Computed values

When RhTa3 (Cmcm, No. 63) is calculated with DFT-PBEsol, the formation enthalpy is -0.2 eV per atom.
We ran DFT (r2SCAN) on Ti7PdGe4 (P-3m1, No. 164) (remark: doubtful: it includes the strain energy of another functional's geometry) and found that its formation enthalpy is -0.6 eV per atom.
We ran HSE06+D3(BJ) on SnTa2S6 (P-1, No. 2) (remark: doubtful: it includes the strain energy of another functional's geometry) and found that its formation enthalpy is -0.9 eV per atom.
When NiV3N (Pm-3m, No. 221) is calculated with RPA@r²SCAN (remark: doubtful: it includes the strain energy of another functional's geometry), the formation enthalpy is -0.6 eV per atom.
We ran r²SCAN+rVV10 on PbSi4C3Ge2 (Imm2, No. 44) and found that its formation enthalpy is 0.2 eV per atom.
We ran DFT (r2SCAN) on Au6InSn (P-6m2) and found that its formation enthalpy is -0.1 eV per atom.
We ran DFT (r2SCAN) on Hf5MoRu4 (P4/mmm) and found that its formation enthalpy is -0.7 eV per atom.
When TaNi2Si2 (I4/mmm) is calculated with hybrid DFT (HSE06) (remark: doubtful: it includes the strain energy of another functional's geometry), the formation enthalpy is -0.6 eV per atom.
We ran TPSS on AlTiHf (P6_3/mmc, No. 194) and found that its formation enthalpy is -0.3 eV per atom.
We ran DFT-PBEsol on AuIn4 (I41/a) and found that its formation enthalpy is -0.1 eV per atom.
We ran DFT (r2SCAN) on PbSi2Ge3 (C222, No. 21) and found that its formation enthalpy is 0.2 eV per atom.
We ran PET-OMat-S (machine-learned potential) on Mg3BN3 (P4/mmm, No. 123) and found that its formation enthalpy is -0.9 eV per atom.
When MgCa2GeN (P4/mmm, No. 123) is calculated with DFT-PBEsol, the formation enthalpy is -0.7 eV per atom.
When ordered CdS0.5Te0.5 (P4/mmm, No. 123) is calculated with DFT (r2SCAN), the formation enthalpy is -0.5 eV per atom.
When Ba6CdAu (I4/mmm) is calculated with DFT (r2SCAN), the formation enthalpy is -0.3 eV per atom.
When SnGa3Ag12 (P4/mmm, No. 123) is calculated with hybrid DFT (HSE06), the formation enthalpy is 0.0 eV per atom.